Simulation summary

MeSH adsorbed on bare TiN(100) (coverage 0.86 per nm², intact) was studied in r²SCAN+rVV10, where its shortest bond from adsorbate S to surface Ti equals 2.66 Å, its largest S-H bond length change upon adsorption equals 0.006 Å, its largest C-H bond length change upon adsorption equals 0.004 Å and its largest S-C bond length change upon adsorption equals 0.001 Å.